Computed values

Sr₂TiNbO₆ (P4/mmm), -1.2% uniaxial strain along [001] by PET-MAD-S 1.6 (machine-learned potential) => energy relative to the unstrained cell 1.779 meV/atom, uniaxial stress, positive in tension -3.827 GPa
2H-AlN, +1.5% biaxial strain in the (0001) plane, other dimensions held by DFT (PBE) => energy relative to the unstrained cell 6.861 meV/atom, mean in-plane stress, positive in tension 7.073 GPa
MgCdPI (P3m1), +1% biaxial strain in the (0001) plane, other dimensions held by PBEsol+D3(BJ) => energy relative to the unstrained cell 2.174 meV/atom, mean in-plane stress, positive in tension 1.195 GPa
Pb2FeTaO6 (P4/mmm), -1% biaxial strain in the (100) plane by MACE-MPA-0 (machine-learned potential) => energy relative to the unstrained cell 2.545 meV/atom, mean in-plane stress, positive in tension -3.123 GPa
Ba₂TiSnO₆ (P4/mmm), +1.5% biaxial strain in the (001) plane by DFT (PBEsol) => energy relative to the unstrained cell 5.500 meV/atom, mean in-plane stress, positive in tension 4.497 GPa
ferberite (FeWO4) (P2/c), -0.8% uniaxial strain along [001] by PET-OMat-S (machine-learned potential) => energy relative to the unstrained cell 0.401 meV/atom, uniaxial stress, positive in tension -1.373 GPa
NbNi₉Al₂ (P4/mmm), -1.5% uniaxial strain along [100] by DFT (PBEsol) => energy relative to the unstrained cell 1.497 meV/atom, uniaxial stress, positive in tension -2.616 GPa
Ta₃CN₂ (Amm2), +2.4% uniaxial strain along [100] by DFT (PBEsol) => energy relative to the unstrained cell 12.34 meV/atom, uniaxial stress, positive in tension 14.32 GPa
wurtzite InAs (P6₃mc), -1% biaxial strain in the (0001) plane by GFN1-xTB (tight binding) => energy relative to the unstrained cell 1.506 meV/atom, mean in-plane stress, positive in tension -0.865 GPa
beta-InSe (P6₃/mmc), +1.6% biaxial strain in the (0001) plane, other dimensions held by DFT-LDA => energy relative to the unstrained cell 4.066 meV/atom, mean in-plane stress, positive in tension 1.369 GPa
SrTiO3 (P4mm), +1.6% biaxial strain in the (001) plane by MACE-MPA-0 (machine-learned potential) (remark: doubtful: the cell's symmetry or starting geometry may have kept it from a lower structure) => energy relative to the unstrained cell 6.221 meV/atom, mean in-plane stress, positive in tension 4.495 GPa
BiSbS₃, 2D sheet, +0.75% uniaxial strain in its plane, at right angles to a shortest lattice vector by PET-OMat-S (machine-learned potential) => energy relative to the unstrained cell 0.290 meV/atom, uniaxial stress, positive in tension 0.444 N/m
Pt₃Cu (Pmmm), +2.4% uniaxial strain along [001] by MACE-MPA-0 (machine-learned potential) => energy relative to the unstrained cell 4.264 meV/atom, uniaxial stress, positive in tension 3.485 GPa
CuAu-ordered AlGaAs₂, +0.5% uniaxial strain along [100] by DFT-LDA => energy relative to the unstrained cell 0.190 meV/atom, uniaxial stress, positive in tension 0.566 GPa
cubic BaTiO3 (Pm-3m), +2% uniaxial strain along [111], other dimensions held by PET-MAD-S 1.6 (machine-learned potential) => energy relative to the unstrained cell 5.119 meV/atom, uniaxial stress, positive in tension 6.355 GPa
TiWVC₂ (R3m), +1.2% biaxial strain in the (0001) plane by PET-MAD-S 1.6 (machine-learned potential) => energy relative to the unstrained cell 4.209 meV/atom, mean in-plane stress, positive in tension 4.945 GPa
NbSiC2 (P3m1), -0.75% uniaxial strain along [1-100] by CHGNet 0.3.0 (machine-learned potential) => energy relative to the unstrained cell -0.459 meV/atom, uniaxial stress, positive in tension -0.558 GPa
Hf₂CN (Pmmn), -1.6% biaxial strain in the (100) plane by PET-MAD-S 1.6 (machine-learned potential) => energy relative to the unstrained cell 9.514 meV/atom, mean in-plane stress, positive in tension -8.071 GPa
Mo₂S₃Te (Imm2), +0.75% biaxial strain in the (010) plane by MACE-MPA-0+D3(BJ) (machine-learned potential) => energy relative to the unstrained cell 1.825 meV/atom, mean in-plane stress, positive in tension 1.944 GPa
LiMg (P6̄m2), -1.5% biaxial strain in the (10-10) plane by MEAM (force field) => energy relative to the unstrained cell 0.836 meV/atom, mean in-plane stress, positive in tension -0.461 GPa
Ni₆GaAl (P4/mmm), +2% biaxial strain in the (001) plane, other dimensions held by PET-OMat-S (machine-learned potential) => energy relative to the unstrained cell 10.39 meV/atom, mean in-plane stress, positive in tension 7.085 GPa
Ga₈Se₅S₃ (Cm), -2.4% biaxial strain in the (100) plane by r2SCAN+D3(BJ) => energy relative to the unstrained cell 12.31 meV/atom, mean in-plane stress, positive in tension -3.553 GPa
BiAlO₃ (R3m), -0.75% uniaxial strain along [11-20] by PET-OMat-S (machine-learned potential) => energy relative to the unstrained cell 0.066 meV/atom, uniaxial stress, positive in tension -0.058 GPa
EuGe2-type CaSi₂, -1.5% biaxial strain in the (11-20) plane by MACE-MPA-0 (machine-learned potential) => energy relative to the unstrained cell 3.545 meV/atom, mean in-plane stress, positive in tension -1.823 GPa